Simulation summary

GeSi₃O₈ (space group P3, #143), (0001) biaxial strain, ε = +1.2% by PET-OMAD-S (machine-learned potential) → E(ε) − E(0) 0.879 meV/atom, average of the two in-plane principal stresses (tension taken as positive) 0.712 GPa